First-principles data

TlI$_3$(010) surface (Pnma), film thickness 12.4 Å by HSE06 hybrid DFT → E$_{vac}$ − E$_{CBM}$ 4.0 eV
Ag2FeSnSe2S2 (Pc) by DFT (PBEsol) (remark: not the ground state) → average volume per atom 24 Å³ per atom
SnTe$_2$ (Pa-3) by HSE03 (remark: doubtful: the average over energy may be far from the value at the Fermi level itself, and can even change the other way) → density of electronic states g(E) within roughly 0.4 eV on either side of the Fermi level 0.344 states/eV per atom
Ru$_3$Rh (P6$_3$/mmc), $\mathrm{Cu_{Ru}}$, 1 out of 18 by r2SCAN+rVV10 → density of electronic states g(E) within roughly 0.4 eV on either side of the Fermi level 0.893 states/eV per atom
Zr$_6$AlC$_4$ (P2$_1$/m), $\mathrm{Vac_{Al}}$ (q = 0), relative to the pure elements, supercell of 44 atoms by HSE06 hybrid DFT (remark: doubtful: it includes the strain energy of another functional's geometry) → ΔE$_f$ 2.4 eV
WMoRuIr (Pmmm), neutral Ir vacancy, 32-atom cell by r2SCAN meta-GGA → mean outward relaxation of the nearest neighbours around the defect -0.021 Å, maximum change in position of a host atom 0.041 Å
Pd$_4$S (P-42$_1$c) by HISS → density of electronic states g(E) within roughly 0.4 eV on either side of the Fermi level 0.339 states/eV per atom
LiAlCu$_6$ (P4/mmm) by vdW-DF3-opt1 (remark: doubtful: it includes the strain energy of another functional's geometry) → LiCu$_3$–AlCu$_3$ mixing energy (Pm-3m endmembers as reference) -13.61 meV atom⁻¹